F₆Fe₂V [#136] by r2SCAN+U → net moment 0.00 μB/atom
EuFe₂P₂ [#139] by DFT (PBE) → volume 15.3 Å³/atom
Ba3FeN3 [P63/m] by hybrid DFT (HSE06) → calculated least direct gap 0.44 eV
Ni2MnGa [I4/mmm] by DFT (r2SCAN) → largest atomic moment 3.62 μB, magnetisation 1.15 T, size of the spin polarisation at Fermi level 2 %, lead of parallel spins over the best other order 60 meV per magnetic atom; vs experiment: Ni2MnGa (14M martensite): saturation magnetisation 0.603 T (nominal composition); Ni2MnGa (L2_1 austenite, Fm-3m): ordered moment 3.84 μB (for Mn, neutron diffraction)
Sr3Lu2O5Br2 [I4/mmm] by DFT (PBE) → density 5.98 g/cm³, energy above competing phases 54 meV/atom, cohesive energy 5.51 eV/atom
laurionite-type barium hydroxide chloride by r2SCAN+rVV10 → net moment 0.00 μB/atom
AsGaO₆Sr₂ [#148] by DFT (r2SCAN) → density 6.19 g/cm³, energy above competing phases 130 meV/atom, cohesive energy 5.00 eV/atom
Bi5Se2S3I5 [Cm] by DFT (r2SCAN) → volume 35.4 Å³/atom
CoMnS₂ [#160] by r2SCAN+rVV10 → density 3.84 g/cm³, energy above competing phases 122 meV/atom, cohesive energy 4.33 eV/atom
Au₂Br₇Rb [#2] by hybrid DFT (HSE06) → calculated band gap 1.46 eV
(As2I4)(NH3) [P1] by rev-vdW-DF2 → energy of formation -0.19 eV/atom
MnO₆Pb₂Re [#13] by r2SCAN+U → density 9.44 g/cm³, energy above competing phases 10 meV/atom
CsTl4FeO4 [I-4] by DFT (PBE) → calculated least direct gap 1.03 eV
MgNi2Ga [Fm-3m] by DFT (r2SCAN) → bulk modulus 138 GPa
MnS₂Yb [#166] by r2SCAN+U → energy of the trivalent state above the divalent one 1.11 eV per ion, shrinkage in volume from the divalent to the trivalent state 7.8 %
Mn₄Na₅O₁₀ [#1] by r2SCAN+U → energy of formation -1.92 eV/atom
Ag₂NaPS₄ [#121] by r2SCAN+rVV10 → density 3.98 g/cm³, energy above competing phases 9 meV/atom, cohesive energy 3.43 eV/atom
Rb2PdI6 [I4/m] by HSEsol → calculated band gap 0.88 eV
KBaBiCl6 [P-31c] by r2SCAN+rVV10 → volume 33.8 Å³/atom
Ba₂CrO₆Ru [#225] by DFT (r2SCAN) → volume 12.6 Å³/atom
CoGaK₂O₄ [#5], element: Co by PBEsol+U+V (U and V by linear response) → largest moment of an atom by PBEsol+U+V 2.72 μB
Cs6BiSb [P-6] by DFT (PBE) → density 3.40 g/cm³, energy above competing phases 9 meV/atom, cohesive energy 1.54 eV/atom, states at Fermi level 0.26 per eV per atom
Nd(OH)3·2H2O [Pnma] by r2SCAN+rVV10 → energy of formation -1.62 eV/atom
TlPbF3 [R-3c] by r2SCAN+rVV10 → energy of formation -2.22 eV/atom
As₂KNi₂ [#164] by DFT (r2SCAN) → net moment 0.00 μB/atom
AsBeNa [#129] by hybrid DFT (HSE06) → calculated least direct gap 2.02 eV
NaLiGeS3 [P31] by r2SCAN+rVV10 → volume 22.2 Å³/atom
GeLiN [#166] by hybrid DFT (HSE06) → calculated least direct gap 2.44 eV
AuKSb [#194] by r2SCAN+rVV10 → shear modulus 15 GPa, Young's modulus 39 GPa
Cr6GaGe [Pm-3], no spin by DFT (r2SCAN) → shear modulus 140 GPa, Young's modulus 353 GPa
LiTaO3 [R-3c] by DFT (r2SCAN) → energy of formation -2.93 eV/atom; vs experiment: LiTaO3 (hexagonal, R3c): formation enthalpy -1419.2 kJ/mol, or -2.9418 eV/atom (298 K)
CN₃Ta₄ [#194] by DFT (r2SCAN) → volume 10.8 Å³/atom